Simulation summary

## hexagonal Ti2AlN (titanium aluminum nitride) (space group P6_3/mmc), calcium on the titanium site
PBEsol on r2SCAN geometries results
remark: not checked against measurements
Ca impurity formation energy, referenced to bulk Ca and bulk Ti: 2.63 eV

## TiB2 (space group P6/mmm), Cd on B's site, rich limits set by the pure elements or spontaneous vacancies, ignoring other compounds
RPBE on r2SCAN geometries results
remark: not checked against measurements; may not be converged with the cell's size
heat of solution of bulk cadmium at the Ti-rich limit: 6.69 eV
heat of solution of bulk cadmium at the B-rich limit: 8.24 eV